Task: estimate the r2SCAN result for TiCu4Te4 in I-42m (at 8 GPa).
Answer: lowest optical phonon at the zone centre (negative if imaginary) 57.99 cm⁻¹, mean electronic relative permittivity 13.08 and long-wavelength refractive index (mean over directions) 3.617

Q: What does r2SCAN give for Mg2BaO3 in Immm (+1.6% biaxial strain in the (100) plane)?
A: The lattice constant a is 3.541 Å, the lattice constant b is 4.231 Å, the lattice constant c is 10.73 Å, the density is 4.835 g/cm³, the mean distance to the nearest neighbour is 2.163 Å and the shortest distance from Ba to its first shell of neighbours is 2.758 Å.

Q: What does PBEsol give for B3P2Sb in Imm2 (+2.4% uniaxial strain along [100])?
A: The energy relative to the unstrained cell is 7.016 meV/atom and the uniaxial stress, positive in tension is 6.906 GPa.

Task: estimate the PET-OMat-S (machine-learned potential) result for Al2WV3C2 in P3m1.
Answer: formation energy -0.44 eV per atom

Task: estimate the WC result for SnCuTa6 in Pm-3.
Answer: calculated band gap 0.00 eV

Task: estimate the optB88-vdW result for GaZn2Rh6Hf3 in Immm.
Answer: density of states within about 0.4 eV of the Fermi level 0.372 states/eV per atom

Q: What does PBEsol give for Ga5PAs3Sb in R3m?
A: The shear modulus (Hill average) is 38.96 GPa, the Young's modulus (Hill average) is 97.73 GPa, the elastic constant C11 is 122.8 GPa, the elastic constant C12 is 42.35 GPa, the elastic constant C13 is 32.68 GPa and the elastic constant C33 is 135.5 GPa.

Q: What does HSE06 give for CrNb2CN2 in Immm (+1.5% biaxial strain in the (010) plane) (remark: doubtful)?
A: The energy relative to the unstrained cell is 9.261 meV/atom.

Task: estimate the HSE06 result for Zn5Cu in R32.
Answer: formation energy -0.06 eV per atom

Q: What does r2SCAN give for Pt3V in Pm-3m (+1% uniaxial strain along [111])?
A: The density of states within about 0.2 eV of the Fermi level is 0.934 states/eV per atom, the spin polarisation near the Fermi level is 60.87 %, the largest spin moment on one atom is 1.739 μB, the energy relative to the unstrained cell is 1.636 meV/atom and the uniaxial stress, positive in tension is 3.497 GPa.
As measured, unstrained Pt3V (phase not stated) has an ordered moment of 1 μB (for V, 1.7 K, atomically ordered).

Task: estimate the PET-OMAD-S (machine-learned potential) result for Zn5MgSe6 in P3m1.
Answer: bulk modulus 59 GPa

Q: What does HSE06 give for cubic perovskite CsYbCl3 in Pm-3m (+1.6% uniaxial strain along [110])?
A: The calculated smallest direct gap is 3.142 eV.

Q: What does r2SCAN give for HfCdN2 in R-3m (-0.8% biaxial strain in the (0001) plane) (remark: without LO-TO splitting)?
A: The highest zone-center phonon is 624 cm⁻¹.

Task: estimate the Hartree-Fock result for SbNO in I212121.
Answer: calculated band gap 9.89 eV

Q: What does r2SCAN give for Ba2ZrPbO6 in Fm-3m (+1% uniaxial strain along [111])?
A: The lattice constant a is 8.496 Å, the density is 7.248 g/cm³, the mean distance to the nearest neighbour is 2.275 Å, the shortest distance from Ba to its first shell of neighbours is 2.991 Å, the longest distance from Ba to its first shell of neighbours is 3.019 Å and the mean transverse strain is -0.270 %.

Task: estimate the PET-OMat-S (machine-learned potential) result for wolframite-type indium orthotantalate (+1% biaxial strain in the (001) plane).
Answer: lowest optical phonon at the zone centre (negative if imaginary) 101.9 cm⁻¹

Task: estimate the PET-MAD-S 1.6 (machine-learned potential) result for In5Ga2P5As2 in R3m (-0.75% biaxial strain in the (0001) plane).
Answer: lowest optical phonon at the zone centre (negative if imaginary) 30.21 cm⁻¹

Task: estimate the HISS result for La2Ca3 in R-3m.
Answer: density of states within about 0.2 eV of the Fermi level 0.899 states/eV per atom

Q: What does SCAN give for C15 Cr2Nb (-1.2% uniaxial strain along [110])?
A: The density of states within about 0.2 eV of the Fermi level is 1.056 states/eV per atom.

Task: estimate the GAM result for Sb2Al3As5 in I-4m2 (at 3 GPa) (remark: without LO-TO splitting).
Answer: highest zone-center phonon 374 cm⁻¹

Task: estimate the HLE17 result for α-GeTe in R3m.
Answer: calculated smallest direct gap 1.161 eV

Q: What does optB88-vdW give for TiClI3 in P6_3mc (at 6 GPa)?
A: The volume is 30.9 Å³ per atom.

Task: estimate the AM05 result for SnZn2SiAs4 in I-42m (-0.8% biaxial strain in the (001) plane) (remark: doubtful: the gap is so narrow that the bands may be crossed or inverted).
Answer: calculated smallest direct gap 0.015 eV

Q: What does LDA give for magnesium germanium nitride (MgGeN2) in I-42d (-3.6% biaxial strain in the (110) plane)?
A: The volume is 11.0 Å³ per atom.

Q: What does PBEsol give for SrOsIrSe6 in P312?
A: The density is 7.546 g/cm³, the mean distance to the nearest neighbour is 2.531 Å, the lattice constant a is 6.792 Å, the lattice constant c is 5.200 Å and the mean distance from the Os site to its 6 nearest neighbours is 2.475 Å.

Q: What does PBEsol give for CaSrBa2Sb2 in P-4m2?
A: The bulk modulus is 29 GPa.

Q: What does HISS+SOC give for Cu4PdSr in F-43m?
A: The volume is 16.0 Å³ per atom.

Task: estimate the PET-OMAD-S+D3(BJ) (machine-learned potential) result for BiSb3Se6 in Cm.
Answer: bulk modulus 44 GPa

Task: estimate the HSE06 result for Ir2Nb in I4/mmm (remark: doubtful: it relaxed to a cell whose proportions differ from the given one's by over 8%).
Answer: elastic constant C44 62.64 GPa

Q: What does HSE06 give for AgAuCa2 in P4/mmm?
A: The volume is 25.1 Å³ per atom.

Task: estimate the r2SCAN+rVV10 result for PtSnHfSe5S in P1.
Answer: highest zone-centre vibration of the computed cell 332.5 cm⁻¹

Task: estimate the PBEsol result for TlNaSe2 in P-6m2.
Answer: lowest optical phonon at the zone centre (negative if imaginary) 60.07 cm⁻¹